Calculated properties

CrK2Cl6 [Fm-3m]; constrained RPA (on PBEsol's bands without spin); repulsion U in the frontier d bands by constrained RPA 3.5 eV; Hund's coupling J in the frontier d bands by constrained RPA 0.38 eV; ratio U/W of the frontier d bands by constrained RPA 9.36; ratio of the cost of moving an electron between two ions to its orbitals' spread by hopping 6.45
monoclinic AgK2F4; constrained RPA (on PBEsol's bands without spin); repulsion U in the frontier d bands by constrained RPA 4.6 eV; ratio U/W of the frontier d bands by constrained RPA 32.05; ratio of the cost of moving an electron between two ions to its orbitals' spread by hopping 40.99
belloite (CuOHCl); constrained RPA (on PBEsol's bands without spin); repulsion U in the frontier d bands by constrained RPA 3.1 eV; Hund's coupling J in the frontier d bands by constrained RPA 0.38 eV; ratio U/W of the frontier d bands by constrained RPA 2.31; ratio of the cost of moving an electron between two ions to its orbitals' spread by hopping 2.41
Cs2CoF6 [Fm-3m], bands: r2scan; constrained RPA (on r2SCAN's bands without spin); repulsion U in the frontier d bands by constrained RPA 5.8 eV; Hund's coupling J in the frontier d bands by constrained RPA 0.40 eV; ratio U/W of the frontier d bands by constrained RPA 1.90; ratio of the cost of moving an electron between two ions to its orbitals' spread by hopping 30.21
MnBeCl4 [I-4]; constrained RPA (on PBEsol's bands without spin); repulsion U in the frontier d bands by constrained RPA 4.7 eV; Hund's coupling J in the frontier d bands by constrained RPA 0.47 eV; ratio U/W of the frontier d bands by constrained RPA 7.80; ratio of the cost of moving an electron between two ions to its orbitals' spread by hopping 22.93
CuCs2F4 [I4/mmm]; constrained RPA (on PBEsol's bands without spin); repulsion U in the frontier d bands by constrained RPA 7.3 eV; Hund's coupling J in the frontier d bands by constrained RPA 0.57 eV; ratio U/W of the frontier d bands by constrained RPA 4.00; ratio of the cost of moving an electron between two ions to its orbitals' spread by hopping 3.43
CuSe2O5 [C2/c]; constrained RPA (on PBEsol's bands without spin); repulsion U in the frontier d bands by constrained RPA 3.2 eV; ratio U/W of the frontier d bands by constrained RPA 2.46; ratio of the cost of moving an electron between two ions to its orbitals' spread by hopping 2.46
NbK2I4F2 [I4/mmm], bands: r2scan; constrained RPA (on r2SCAN's bands without spin); repulsion U in the frontier d bands by constrained RPA 3.3 eV; ratio U/W of the frontier d bands by constrained RPA 7.20; ratio of the cost of moving an electron between two ions to its orbitals' spread by hopping 7.32